First-principles data

1. CN4Ti2 (101) (Immm): r²SCAN IP 5.95 eV
2. 1T-PtS2 (P-3m1), (0001) surface: r2SCAN+rVV10 IP 5.99 eV
3. Al2Cr4O9 (01-12) (P-3c1): r²SCAN IP 5.16 eV
4. La2O5Zn2 (100) (Pnma): r²SCAN IP 4.97 eV
5. Cd2O7V2 (100) (I4_1md): r2SCAN+U IP 6.55 eV
6. GeISb (0001) (R-3m): r2SCAN+D4 IP 5.41 eV
7. InSe5Y3 (001) (P2_1/m): r2SCAN+rVV10 IP 6.08 eV
8. α-O4TeV (100): r2SCAN+D4 IP 5.95 eV
9. Al3Te6Y (3-1-21) (P-31c): r2SCAN+rVV10 IP 5.77 eV
10. AsGeNi2O7Tl (0001) (R-3): r2SCAN+U+rVV10 IP 5.84 eV
11. CdS4Tb2 (010) (Pnma): r²SCAN (remark: 4f levels left out) IP 6.21 eV
12. TiTa2O6 (P42/mnm), (110) surface: r²SCAN IP 4.08 eV
13. rucklidgeite (Bi2PbTe4), (0001) surface: r2SCAN+rVV10 IP 5.66 eV
14. Rh2O3(II)-type Cr2O3 (100): r²SCAN IP 4.76 eV
15. Li2CaMg4Al2N6 (P-1), (001) surface: r²SCAN IP 3.48 eV
16. Ti2TaO5N (I41md), (100) surface: r²SCAN IP 6.67 eV
17. MgMoO4 (Cmcm), (011) surface: r²SCAN IP 8.10 eV
18. O3PdSr2 (001) (Immm): r2SCAN+rVV10 IP 3.01 eV
19. orthorhombic MgN2Si (100): r2SCAN+rVV10 IP 4.94 eV
20. Tl10Sr9O14 (C2/m), (20-1) surface: r²SCAN IP 5.29 eV
21. Pb2Mn3O8 (C2/m), (100) surface: r2SCAN+U+rVV10 IP 5.06 eV
22. Se4TaTl3 (110) (I-43m): r2SCAN+rVV10 IP 5.41 eV
23. InGaS3 (P61), (11-20) surface: r²SCAN IP 6.43 eV
24. Mg2PN3 (Cc), (010) surface: r²SCAN IP 5.55 eV
25. Ag2BaGeS4 (10-14) (P3_121): r2SCAN+rVV10 IP 4.96 eV
26. BrLiMgTe (010) (Pca2_1): r2SCAN+rVV10 IP 5.65 eV
27. H3KO4Ti (10-11) (R-3): r²SCAN IP 5.93 eV
28. BiF3In2O3 (010) (P2/c): r2SCAN+rVV10 IP 7.97 eV
29. Al2BiLaO6 (110) (Cmc2_1): r²SCAN IP 6.80 eV
30. SiTe2 (101) (I-42d): r2SCAN+rVV10 IP 5.44 eV
31. cubic double perovskite Ba2CaMoO6 (110): r²SCAN IP 5.12 eV
32. CaSc2Se4 (0001) (R-3m): r2SCAN+rVV10 IP 6.95 eV